r²SCAN+U shifted to the HSE06 gap run on MgCoP2O7 in C2 finished: threshold energy for direct absorption of 1 per micrometer = 5.05 eV, theoretical excess of the optical onset over the energy gap = 0.03 eV, threshold energy for direct absorption of 10 per micrometer = 6.90 eV, absorption coefficient at 589 nm from direct transitions = 0.00 per μm, ideal solar cell efficiency for a 0.5 μm thick absorber with direct absorption only = 0.0 %
r2SCAN run on Y4ZrCo5 in P4/mmm finished: mean Bader charge on yttrium atoms = 1.42 e, mean Bader charge on zirconium atoms = 1.30 e, mean Bader charge on cobalt atoms = -1.40 e
r²SCAN+rVV10 run on La6OsPt2Cl3 in C2/m finished: NN La–Os separation = 2.81 Å, NN La–Pt separation = 2.92 Å, NN La–Cl separation = 3.19 Å
r²SCAN+rVV10 run on BaYCuTe3 in P2_1/m finished: average Bader volume of Ba = 28.2 Å³, average Bader volume of Y = 16.2 Å³, average Bader volume of Cu = 15.7 Å³, average Bader volume of Te = 43.9 Å³
r2SCAN run on RbLiLu2O4 in Cmcm finished: m_e* = 0.70 m_e
r2SCAN run on TaPdPtCu in I-4m2 finished: reflectance trough wavelength = 650 nm, R at the reflectance dip = 49 %
r2SCAN run on Pd2PtZn6 in C2/c finished: V/N = 14.0 Å³ per atom
r2SCAN run on RaMoO4 in I4_1/a finished: number of electrons in occupied 4d states per Mo atom = 3.4, DOS-weighted average of E − E_VBM over occupied Mo 4d states = -3.18 eV, number of electrons in occupied 2p states per O atom = 4.9, DOS-weighted average of E − E_VBM over occupied O 2p states = -1.52 eV
r2SCAN run on USeS in Pnma finished: centre of gravity of the occupied S 3p states with respect to the Fermi energy = -3.42 eV
r2SCAN run on VWCr3 in Cmcm finished: logarithmic volume derivative of the magnetic moment = 4.34, incompressibility K = 163 GPa
r²SCAN+rVV10 run on Sr2Sc2Bi2As in I4/mmm (remark: metallic, and in good metals electrons carry most of the heat) finished: K/G = 1.71, longitudinal sound velocity v_L = 3.81 km s⁻¹, transverse wave speed c_T = 2.18 km s⁻¹, mean sound velocity v_m = 2.43 km s⁻¹, Debye temp. = 230 K, κ_L,min = 0.46 W/(m K)
r²SCAN shifted to the HSE06 gap run on Ac5Nb2O12 in C2/m finished: theoretical excess of the optical onset over the energy gap = 0.11 eV, threshold energy for direct absorption of 10 per micrometer = 2.77 eV, absorption coefficient at 589 nm from direct transitions = 0.00 per μm, ideal solar cell efficiency for a 0.5 μm thick absorber with direct absorption only = 8.1 %